{"compound": "Zn3BeTe4 (zinc beryllium telluride)", "space_group": "No. 215", "system": "fluorine incorporated on the tellurium sublattice (F_Te)", "method": "hybrid DFT (HSE06)", "(−1/+1) transition level above the valence band [eV]": 1.41, "(−1/+1) transition level below the conduction band [eV]": 1.37, "(−2/−1) double acceptor level above the valence band [eV]": 2.31, "(−2/−1) double acceptor level below the conduction band [eV]": 0.47, "(−3/−2) triple acceptor level above the valence band [eV]": 2.69, "(−3/−2) triple acceptor level below the conduction band [eV]": 0.09}
{"compound": "HfSiO4", "space_group": "I41/amd", "system": "Si on Hf's site next to interstitial H", "method": "hybrid DFT (HSE06)", "remark": "shallow levels aren't counted", "most positive stable net charge [e]": 2}
{"compound": "tetragonal yttrium oxyfluoride", "system": "yttrium self-interstitial (Y_i)", "method": "DD-RSH-CAM", "(−1/0) acceptor level above the valence band [eV]": 7.39, "(−1/0) acceptor level below the conduction band [eV]": 1.02}
{"compound": "Cu2Al2Te3S(110)", "space_group": "No. 5", "system": "top layer Cu, then Te, from the bulk band edges", "method": "hybrid DFT (HSE06)", "electron affinity (EA) [eV]": 3.4}